{"compound": "HgGe2Sn2Te5", "space_group": "Imm2", "method": "HSE06", "formation energy [eV/atom]": -0.12}